DFT (PBE) run on Ca3Ag3P2As (P-6, no. 174) (remark: doubtful: it includes the strain energy of another functional's geometry) finished: formation energy = -0.8 eV/atom